| formula | system | theory | remark | molecular adsorption energy (negative if bound) [eV] |
|---|---|---|---|---|
| amorphous SiO2 with a methylated surface, used as a model of SiOCH, having 2.8 Si-CH3 and 1.4 OH per square nanometer | MoCl5 adsorbed on a full inhibitor layer of butylphosphonic acid (bound by BuPO3H2 + OH* → PC4H10O3* + H2O; 0.7 per nm²), 1.45 nm² cell | HSE06-D3(BJ)//r2SCAN+rVV10 | not checked against measurements; one patch of a glass that a learned potential made; the slab may have a lower form | -1.51 |